1. AuCo4GaS8 (F-43m): GGA-PBE electron effective mass 0.48 m_0